DFT results

monoclinic Sr₆ZnIn (C2/m) | hybrid DFT (HSE06) (remark: doubtful: the average over energy may be far from the value at the Fermi level itself, and can even change the other way) | density of states within about 0.4 eV of the Fermi level: 0.724 states/eV per atom